DFT results

We ran DFT-PBEsol on the (101) surface of BaMn2Sb2 (I4/mmm) (8.4 Å film) (remark: not the ground state; doubtful) and found that its D(E) averaged from about 0.2 eV below to about 0.2 eV above EF is 0.664 states/eV per atom. We ran DFT-PBE on the (0001) surface plane of Ga3Pt2 (P-3m1) (15.7 Å film) (remark: doubtful) and found that its D(E) averaged from about 0.2 eV below to about 0.2 eV above EF is 0.214 states/eV per atom. When Si2CGe (P3m1) is calculated with DFT-PBEsol, the D(E) averaged from about 0.2 eV below to about 0.2 eV above EF is 0.252 states/eV per atom and the average electron speed at the Fermi level is 5.413 10⁵ m/s. We ran DFT-PBE on the (0 1 0) surface plane of Ta3CN2 (Amm2) (9.2 Å film) and found that its D(E) averaged from about 0.2 eV below to about 0.2 eV above EF is 0.475 states/eV per atom. When the (10-10) surface plane of Bi2NiPd (P-3m1) (3.7 Å film) is calculated with DFT-PBE, the D(E) averaged from about 0.2 eV below to about 0.2 eV above EF is 1.026 states/eV per atom. When TiRuO4 (Cmmm) is calculated with DFT-PBE, the D(E) averaged from about 0.2 eV below to about 0.2 eV above EF is 0.548 states/eV per atom, the spin polarization near EF is -39.83 % and the max. atomic spin moment ms is 0.798 Bohr magnetons. When PtScMgSi (P6_3mc) is calculated with DFT-PBEsol, the D(E) averaged from about 0.2 eV below to about 0.2 eV above EF is 0.290 states/eV per atom. We ran DFT-PBE on a (010) film of WRe (about 9 Å thick ({110} on the underlying cubic axes), with Mo for the outermost Re) and found that its D(E) averaged from about 0.2 eV below to about 0.2 eV above EF is 1.005 states/eV per atom. When the (1 0 0) surface plane of MgLi2 (Cmcm) (7.3 Å film) is calculated with r²SCAN+D3(BJ), the D(E) averaged from about 0.2 eV below to about 0.2 eV above EF is 0.614 states/eV per atom. We ran DFT-PBE on the (0 0 1) surface plane of ordered Hf0.5Zr0.5N (I4_1/amd) (9.0 Å film) and found that its D(E) averaged from about 0.2 eV below to about 0.2 eV above EF is 0.410 states/eV per atom. We ran DFT-PBE on the (1 1 1) surface plane of L12 InLa3 (Pm-3m) (8.8 Å film) and found that its D(E) averaged from about 0.2 eV below to about 0.2 eV above EF is 1.398 states/eV per atom. When the (1 0 0) surface plane of SnCu2Ag (Pmmn) (4.4 Å film) is calculated with PW91 (remark: doubtful), the D(E) averaged from about 0.2 eV below to about 0.2 eV above EF is 0.436 states/eV per atom. We ran WC on the (11-20) surface plane of AuCoMg4Li2 (R-3m) (6.8 Å film) and found that its D(E) averaged from about 0.2 eV below to about 0.2 eV above EF is 0.618 states/eV per atom. We ran DFT-PBEsol on the (1 1 0) surface plane of TiN (titanium nitride) (4.5 Å film) and found that its D(E) averaged from about 0.2 eV below to about 0.2 eV above EF is 0.545 states/eV per atom. When the (0 1 0) surface plane of ordered Zr0.5Ti0.5Si2 (Amm2) (7.2 Å film) is calculated with RPBE, the D(E) averaged from about 0.2 eV below to about 0.2 eV above EF is 0.616 states/eV per atom. When the (010) surface of NbWMo2 (Cmmm) (4.5 Å film) is calculated with DFT-PBEsol, the D(E) averaged from about 0.2 eV below to about 0.2 eV above EF is 0.935 states/eV per atom. When L10 CuNi is calculated with DFT-PBEsol (remark: doubtful), the D(E) averaged from about 0.2 eV below to about 0.2 eV above EF is 1.096 states/eV per atom. We ran DFT-PBEsol on the (11-20) surface plane of MnBi (manganese bismuth) (P6_3/mmc) (6.2 Å film) and found that its D(E) averaged from about 0.2 eV below to about 0.2 eV above EF is 0.506 states/eV per atom, its spin polarization near EF is -2.80 % and its max. atomic spin moment ms is 3.787 Bohr magnetons. We ran DFT-r2SCAN on CoFeB2 (Pmn2_1) and found that its D(E) averaged from about 0.2 eV below to about 0.2 eV above EF is 0.444 states/eV per atom, its spin polarization near EF is -51.37 % and its max. atomic spin moment ms is 1.808 Bohr magnetons. We ran DFT-PBEsol on the (3 1 1) surface plane of AuGe2 (Fm-3m) (3.7 Å film) and found that its D(E) averaged from about 0.2 eV below to about 0.2 eV above EF is 0.390 states/eV per atom. We ran DFT-PBE on the (10-10) surface plane of MoP (molybdenum phosphide) (P6_3/mmc) (5.5 Å film) and found that its D(E) averaged from about 0.2 eV below to about 0.2 eV above EF is 0.688 states/eV per atom. When the (1 1 1) surface plane of NaTl-type ZnLi (Fd-3m) (10.5 Å film) is calculated with DFT (LDA), the D(E) averaged from about 0.2 eV below to about 0.2 eV above EF is 0.508 states/eV per atom. When the (0 0 1) surface plane of MnS2 (manganese disulfide) (Pa-3) (10.9 Å film) is calculated with WC, the D(E) averaged from about 0.2 eV below to about 0.2 eV above EF is 0.717 states/eV per atom, the spin polarization near EF is -62.70 % and the max. atomic spin moment ms is 3.008 Bohr magnetons. When the (100) surface of NbNi3 (Pmmn) (4.2 Å film) is calculated with DFT-r2SCAN, the D(E) averaged from about 0.2 eV below to about 0.2 eV above EF is 0.868 states/eV per atom. We ran DFT-PBEsol on the (1 1 1) surface plane of AcH2 (actinium dihydride) (Fm-3m) (10.1 Å film) and found that its D(E) averaged from about 0.2 eV below to about 0.2 eV above EF is 0.205 states/eV per atom. When the (100) surface of TiNbO4 (I-4m2) (3.9 Å film) is calculated with BLYP, the D(E) averaged from about 0.2 eV below to about 0.2 eV above EF is 0.389 states/eV per atom. We ran DFT (LDA) on the (1 1 0) surface plane of ZnAgPt2 (P4/mmm) (8.1 Å film) and found that its D(E) averaged from about 0.2 eV below to about 0.2 eV above EF is 0.478 states/eV per atom. We ran DFT-PBE on the (1 0 0) surface plane of W2NbSi6 (C2/m) (8.0 Å film) and found that its D(E) averaged from about 0.2 eV below to about 0.2 eV above EF is 0.587 states/eV per atom. When the (11-20) surface plane of WC-type vanadium carbide (9.8 Å film) is calculated with DFT-PBE, the D(E) averaged from about 0.2 eV below to about 0.2 eV above EF is 0.695 states/eV per atom, the spin polarization near EF is -4.90 % and the max. atomic spin moment ms is 0.327 Bohr magnetons. When the (1 0 0) surface plane of ordered W0.5Mo0.5InAs (C2/m) (9.3 Å film) is calculated with RPBE, the D(E) averaged from about 0.2 eV below to about 0.2 eV above EF is 0.744 states/eV per atom. When an ultrathin sheet of PtPdSTe (R3m) (2 layers) is calculated with DFT (LDA), the D(E) averaged from about 0.2 eV below to about 0.2 eV above EF is 0.544 states/eV per atom. We ran DFT-r2SCAN on a thin (110)-oriented layer of NiMoSi (about 10 Å thick (on the ordered crystal's own axes), with V for the outermost Mo) and found that its D(E) averaged from about 0.2 eV below to about 0.2 eV above EF is 0.726 states/eV per atom, its spin polarization near EF is 62.26 % and its max. atomic spin moment ms is 1.929 Bohr magnetons.